| crystal | symmetry | case | functional | remark | result |
|---|---|---|---|---|---|
| amorphous In-Ga-Zn oxide (In:Ga:Zn = 3:1:1) | - | In atom (bonded to 6 O; 3.88 Å from the defect) at an O vacancy with one H 3.9 Å away (charge +1; as H on metal; the missing O was bonded to 1 In and 3 Zn; the metals nearest to the vacant site are Zn at 2.0 Å, Zn at 2.1 Å, Zn at 2.4 Å, In at 2.5 Å and In at 3.0 Å) | HSE06 on r2SCAN geometries | such values missed their lab check, which had only other elements; a learned potential made the glass; the sign means little, as η is near 1 | ¹¹⁵In C_Q -191 MHz |
| reaction SiI* + H* → HI* + Si* on Si/Ti-terminated Ti5Si3(0001) | - | - | harmonic transition-state theory on optB88-vdW//rev-vdW-DF2 | the same calculation in rev-vdW-DF2 missed its lab check on barriers; the program warned about an electronic state; a much lower path may exist; the path's real top is probably higher; only an estimate, as no saddle converged | log10 of the site-normalized forward rate constant in s⁻¹ at unit coverages, 200 °C -13.3; log10 of the site-normalized forward rate constant in s⁻¹ at unit coverages, 300 °C -8.5; log10 of the site-normalized forward rate constant in s⁻¹ at unit coverages, 400 °C -5.1; log10 of the reverse rate constant in s⁻¹ at 300 °C, per site at unit coverages 9.2 |
| bond scission in Ti(CH3)Cl3* giving TiCl3* and CH3* on the Al-terminated (110) facet of Al3Ti bearing 17.1 Al adatoms per nm² | - | surface cell area 1.4 nm² | harmonic transition-state theory on r2SCAN+rVV10//rev-vdW-DF2 | the same calculation in rev-vdW-DF2 missed its lab check on clean surfaces' barriers; the path may rise further; only an estimate, as no saddle converged; may be too fast, as any rise to the separated fragments isn't counted | log10 of the rate constant of the forward reaction in s⁻¹ at 200 °C 10.2; log10 of the rate constant of the forward reaction in s⁻¹ at 300 °C 10.5; log10 of the rate constant of the forward reaction in s⁻¹ at 400 °C 10.7; log10 of the reactive sticking coefficient at 300 °C -1.9 |
| amorphous indium-zinc oxide (2:1 In:Zn) | - | O atom (neighbours Zn at 2.03 Å (which has 4 O), Zn at 2.08 Å (4 O), In at 2.09 Å (5 O), In at 2.17 Å (5 O); 3.36 Å from the defect) at an O vacancy (charge +2; the missing O was bonded to 3 In; nearest metals In at 2.0 Å, In at 2.3 Å, Zn at 3.3 Å, In at 3.3 Å and In at 3.6 Å), 1 eV smearing, energy calibration from the experimental ZnO peak position | r2SCAN with half a core hole | not checked against measurements; a learned potential made the glass; the structure isn't a minimum in HSE06; includes a lasting rearrangement of the glass | O K-edge XANES peak height (absolute cross section, peak 1 of 4) 0.97 Mb; oxygen K-edge photoabsorption cross section at peak 2 of 4 0.84 Mb; σ_peak (O K-edge XAS, peak 3 of 4) 0.89 Mb; cross section at the 4th of 4 maxima in the O K-edge XANES 0.47 Mb |
| NiSi | Pnma | C interstitial migration, parallel to [100], where diffusion is fastest | PBEsol + harmonic transition-state theory on rescaled r2SCAN geometries and vibrations | not checked against measurements; one hop wasn't confirmed by a DFT saddle, so a barrier may be higher; reaching this path from the most stable site may cost more | log₁₀[D(100 °C)/(m² s⁻¹)] -18.6; log₁₀[D(400 °C)/(m² s⁻¹)] -13.1; log₁₀[D(800 °C)/(m² s⁻¹)] -10.6; activation energy for diffusion from the Arrhenius slope at 400 °C 0.90 eV; base-10 logarithm of the Arrhenius prefactor for diffusion in m²/s at 400 °C -6.4 |
| bare Pt(111) | - | ordered monolayer of the phosphonic acid C18H39O3P (R-PO(OH)2 → RPO3* + H2, R = octadecyl), 3.75 molecules per nm², 1 per cell | rev-vdW-DF2 | this kind of calculation missed its lab check; such changes were mostly too negative | WF shift vs. uncoated substrate -1.43 eV |
| clean wurtzite ZnO(10-10) | - | F atom (in F5Mo; bonded to Mo; F-Mo 1.83 Å) of reacted MoF6 (split into F5MoO (with O from the slab, on Zn) and F (on Zn)), adsorption density 0.75 nm⁻² | r2SCAN on r2SCAN+rVV10 geometries | other products may be lower | atoms-in-molecules (AIM) charge on F in the ground state -0.56 e |
| CuAu-I ordered GaInAs2 | P-4m2 | nearest-neighbor Zn_Ga–v_As pair, net charge +2 e, In/Ga ordering on alternate (001) planes, unlike the near-random real alloy | DFT (r2SCAN) | - | average partial charge from Bader analysis of 4 arsenic atoms 4.4 Å away from the defect center -0.68 e; average partial charge from Bader analysis of 2 indium atoms 5.0 Å away from the defect center 0.70 e; Bader effective charge of an individual Ga atom at a distance of 5.0 Å from the defect center 0.68 e; average partial charge from Bader analysis of 2 arsenic atoms 5.7 Å away from the defect center -0.68 e |
| AlN with an amorphous structure | - | reaction Al-N + CH3OH → Al-OCH3 + H-N of one molecule with one Al-N bond, site: one bond selected for low TS energy, length: 1.86 Å, attacked Al neighbours: 4 N, leaving N neighbours: 4 Al, angles to the bond at N: 86°, 107°, 162° | r2SCAN on r2SCAN+rVV10 geometries | the same calculation in r2SCAN+rVV10 missed its lab check on reaction energies; a learned potential made the glass; other bonds change too; the search is unsure in glasses with a metal; the molecule falls apart with no barrier; the attacked bond doesn't fully break | overall reaction energy from the free gas molecule and guest-free glass to the product (negative if downhill) 2.21 eV |
| gas-phase ligand exchange Ir(acac)(cod) + TiCl4 → Ir(cod)Cl + Ti(acac)Cl3 | - | acac: acetylacetonate, cod: 1,5-cyclooctadiene | ωB97M-V//ωB97X-D3(BJ) | not checked against measurements | molar reaction enthalpy Δ_rH at T = 298 K 41.2 kJ mol⁻¹; Gibbs free energy of reaction at 100 °C and 1 bar 28.6 kJ mol⁻¹; Gibbs free energy of reaction at 200 °C and 1 bar 25.5 kJ mol⁻¹; Gibbs free energy of reaction at 300 °C and 1 bar 22.4 kJ mol⁻¹; Gibbs free energy of reaction at 400 °C and 1 bar 19.3 kJ mol⁻¹ |
| a-In–Ga–Zn–O with cation ratio In:Ga:Zn = 5:1:3 | - | O atom (bonded to 4 In; 2.79 Å from the defect) at an O vacancy holding two H (charge 0; as two H on metals; the missing O was bonded to 2 In and 2 Zn; nearest metals In at 2.1 Å, Zn at 2.3 Å, In at 2.4 Å, Zn at 2.6 Å and Zn at 3.7 Å) | LAK on r2SCAN geometries | such values missed their lab check; a learned potential made the glass; the sign means little, as η is near 1 | electric quadrupole coupling constant C_Q of the O-17 nucleus -2.32 MHz |
| SiO2 on Si(001) | - | O atom (bonded to 1 Si at 1.60 Å and 1 Al at 1.67 Å with an angle of 140°; bonded to the added Al; 3.7 Å into the amorphous SiO2 from the interface) at a Si dangling bond (backed by three O) with Al in place of the Si (charge 0; 3.2 Å into the amorphous SiO2 from the interface) in a stack | r2SCAN ΔSCF on HSE06 geometries | atoms' shifts narrowly missed their lab check; one small model of the interface | O 1s chemical shift from the average binding energy in the bulk-like region of the amorphous SiO2 in the absence of the defect -0.51 eV |
| wurtzite GaN | P6_3mc | nearest-neighbor Mn_Ga–v_Ga pair, charge 0, spin 5/2, about Cs symmetry, nucleus: Mn with 4 N at 1.72 to 1.98 Å, part of the defect and with the most spin | PBEsol on HSE06 geometries | transition-metal guests' couplings missed their lab check; may be spin-contaminated; not a gapped ground state in this method; the orbital term is left out, and may be large | ⁵⁵Mn isotropic hyperfine coupling constant -51.8 MHz; uniaxial hyperfine parameter b of manganese-55 (defined by A∥ = a + 2b) -31.1 MHz |
| α-Al2O3 with a hydroxylated (1-102) facet carrying terminal OH at 4.1 nm⁻² and bridged OH at 4.1 nm⁻² | - | O atom (bonded to C, and to Al of the surface; accepting an H bond from O) of intact adsorbed acetic acid, adsorption density 0.82 nm⁻² | r2SCAN ΔSCF on r2SCAN+rVV10 geometries | a bond of the surface opens | BE(O 1s) relative to E_vac of the surface prior to adsorption (single-line experimental calibration) 536.47 eV; O 1s binding energy shift relative to the substrate peak 0.65 eV; initial-state contribution to the substrate-referenced oxygen 1s binding-energy shift 0.17 eV; final-state contribution to the O 1s core-level shift relative to the substrate peak 0.48 eV |
| MoP | P-6m2 | Pt_i center | optB86b-vdW on r2SCAN geometries | not checked against measurements | dissolution energy of Pt, referenced to bulk Pt 5.49 eV |
| amorphous indium-zinc oxide (1:3 In:Zn) | - | O atom (bonded to 1 In and 3 Zn; 3.33 Å from the defect) at an O vacancy (charge 0; the missing O was bonded to 4 Zn; nearest metals Zn at 1.2 Å, Zn at 1.5 Å, Zn at 2.6 Å, Zn at 3.0 Å and Zn at 3.0 Å) | DFT (r2SCAN) | not checked against measurements; a learned potential made the glass; it may ionize in a larger cell; includes a lasting rearrangement of the glass; with the core hole its sign may differ | ΔE_B(O 1s, initial state) with respect to the pristine-film O average 0.17 eV; initial-state O 1s core-level binding energy shift relative to the same atom in the defect-free structure -0.05 eV |
| Br loss from SiBr3CH3* to give SiBr2CH3* and Br* on the Si-terminated (10-11) facet of hexagonal-phase MoSi2 | - | - | harmonic transition-state theory on RPBE//rev-vdW-DF2 | the surface itself rearranges; the reactant is unbound in this method, so this means little | log10 of the rate constant of the forward reaction in s⁻¹ at 200 °C 0.9; log10 of the rate constant of the forward reaction in s⁻¹ at 300 °C 2.9; log10 of the rate constant of the forward reaction in s⁻¹ at 400 °C 4.3 |
| antiparallel bilayer of CdI2-type ZnBr2 on SnSe2 midway between AbC AcB and AbC BaC stacking | - | site letters run upward, cations lowercase and anions uppercase, layers constrained to equal in-plane lattice constants | r2SCAN+rVV10 | not checked against measurements | energy difference relative to the AbC AcB stacking configuration 13.70 meV per unit cell; interlayer spacing d (between the facing atomic planes) 3.367 Å; Δφ (electrostatic potential in vacuum, above minus below) 82.9 mV |
| amorphous Ga-Zn oxide (Ga:Zn = 1:2) | - | Ga atom (bonded to 4 O; 3.51 Å from the defect) at interstitial H (charge -1; as a hydroxyl; nearest metals Ga at 2.5 Å, Zn at 2.6 Å, Ga at 2.7 Å, Zn at 2.7 Å and Zn at 2.7 Å) | LAK on r2SCAN geometries | such values missed their lab check; a learned potential made the glass; metals trap two of the electrons, and in HSE06 such forms are almost never as stable as charge +1 | quadrupole interaction constant C_Q of the ⁷¹Ga nucleus 10.5 MHz |
| wet-etch step in which aqueous OH⁻ breaks the In-P bond of the InP cluster model In(OH)2(H2O)-PH2 | - | no extra explicit waters, [etchant] = 1 mol/L, by hydrolysis | ωB97M-V/SMD//B3LYP-D4 | this method missed its lab check; includes the metal's uptake of water; the metal may hold too few waters; with so few waters the separated reactants lie too high, so the etchant seems too reactive | E_el(reactant complex) − E_el(separated reactants) -116.0 kJ mol⁻¹; electronic energy of the first TS for In–P cleavage with In–O formation, relative to separated reactants -4.8 kJ mol⁻¹; electronic energy of the intermediate relative to the separated reactants (with the bond broken and no new group other than water on the metal) -5.4 kJ/mol; E_el(TS2, H transfer) − E_el(separated reactants) 0.9 kJ mol⁻¹; electronic energy change from the isolated reactants to the product complex -70.1 kJ mol⁻¹ |
| m-ZrO2 | - | Nb_Zr center, charge -1, spin 1, about C1 symmetry, nucleus: Zr with 7 O at 2.07 to 2.26 Å, 3.43 Å from the atom with the most spin | r2SCAN on HSE06 geometries | hardly checked against measurements for such a metal; the isotropic part lacks core polarization; in a test radical the isotropic part was over 25% off the all-electron value | axial hyperfine parameter b of ⁹¹Zr (defined by A∥ = a + 2b) 0.21 MHz |
| reaction IrCp(CO)2* → Ir(CO)2* + (Cp)* on Ir(211) precovered with 5.5 H per nm² | - | surface cell area 1.82 nm² | optB88-vdW//rev-vdW-DF2 | the same calculation in rev-vdW-DF2 missed its lab check on clean surfaces' barriers; the saddle is mainly another motion than the bond's breaking; the clean surface's value is doubtful | transition-state destabilization relative to the clean surface, both energies referenced to the gas (positive = less stable) 1.49 eV |
| AlTi2C | P6_3/mmc | Fe_C center | DFT (r2SCAN) | not checked against measurements | solution energy of Fe relative to bulk Fe and diamond 5.74 eV |
| O penetration into C49-TiSi2 through its Si-terminated (021) surface | - | axes a < c < b, the most weakly bound atom of an adsorbed layer of 4.9 O atoms/nm² (4 per cell), with the others left on the surface, from its most stable site up to 2.37 Å deep to that 2.37 to 4.73 Å deep | r2SCAN+rVV10 + harmonic transition-state theory on rescaled rev-vdW-DF2 geometries and vibrations | not checked against measurements; the real surface would probably be partly covered by its own adatoms | log₁₀(k/s⁻¹) at 200 °C -7.8; log₁₀(k/s⁻¹) at 300 °C -4.2; log₁₀(k/s⁻¹) at 400 °C -1.7 |
| monoclinic HfO2 | - | nearest-neighbor Zr_Hf–N_i pair, charge +3, atom: N with 3 O at 1.40 to 1.44 Å, 1 Zr at 2.36 Å and 2 Hf at 2.82 to 2.85 Å, part of the defect | PBEsol ΔSCF on r2SCAN geometries | such values missed their lab check | N 1s XPS chemical shift vs. N on the O site (q = -1) 9.26 eV |
| monoclinic (P21/c) HfO2 with Y on 6.25% of the cation sites and V on 6.25% of the cation sites | - | stress-free, one quasi-random Hf28Y2V2O64 cell | DFT (r2SCAN) | - | ε_r^S (static, mean) 20.1; smallest principal static relative permittivity, strain-clamped 15.4; intermediate principal static dielectric constant (strain-clamped) 21.3; maximum principal static dielectric constant, strain-clamped 23.5 |
| Si-I | - | nearest-neighbor Te_Si–C_i pair, total magnetic moment 0 μB for q = +2 and 1 μB for q = +1 | HISS | such values missed their lab check | structural relaxation energy of the q = +2 state from the atomic positions of the q = +1 state 0.81 eV; S_HR in charge state +2, from the geometry of charge state +1 25; ħω_eff, charge state q = +2, along the +2/+1 configuration coordinate 32 meV; structural relaxation energy of the q = +1 state from the atomic positions of the q = +2 state 0.40 eV; S_HR in charge state +1, from the geometry of charge state +2 13; ħω_eff, charge state q = +1, along the +2/+1 configuration coordinate 31 meV |
| bare Ru(0001) | - | band of the symmetric Ru-Al stretch of Al bonded to three Ru (one mode per cell) at the reacting site after the step AlMe2* → AlMe* + Me* (earlier: AlMe3 monomer dissociates at its bond to Me), 1.0 nm² cell | rev-vdW-DF2 | one Me had left the Al atom beforehand, which the equation doesn't show; the product may have lower forms | average length of the bonds undergoing the stretching vibration 2.491 Å |
| the first intermediate in the aqueous cleavage of the Si-Si bond of SiF3-Si(SiH3)2GeH3 (a cluster model of SiGe) by OH⁻ | - | 3 further explicit waters, etchant at 1 mol/L, associative path; at this point: adduct | B3LYP-D4/C-PCM | - | interatomic distance r(Si-Si) for the bond to the departing group 2.354 Å; internuclear separation R(Si–O) of the new bond 1.672 Å; ∠(new bond, bond to LG) 122 degrees |
| NbC | Fm-3m | F trapped at a vacancy of C, F next to 6 Nb and 12 C | DFT (r2SCAN) | not checked against measurements | vacancy trapping energy of interstitial fluorine neglecting zero-point energy (positive when trapping is favorable) 4.11 eV; vacancy trapping energy of interstitial fluorine with zero-point correction (positive when trapping is favorable) 4.12 eV |
| ZnTe | F-43m | Ir_Zn center, atoms exchanged with reservoirs of the pure elements | r2SCAN+rVV10 with HSE06 band edges | not checked against measurements | formation energy for E_F in the middle of the band gap 2.96 eV; q minimizing the formation energy E_f(q) at E_F = E_g/2 above the VBM 0.00 e |
| a-In–Ga–Zn–O with cation ratio In:Ga:Zn = 4:1:1 | - | hydroxyl's O at interstitial H (charge +1) | HSE06 ΔSCF on r2SCAN geometries | a learned potential made the glass; some sites aren't minima in HSE06; some sites include a lasting rearrangement of the glass | O 1s XPS BE shift variability between sites (1 SD, n = 30) 0.42 eV |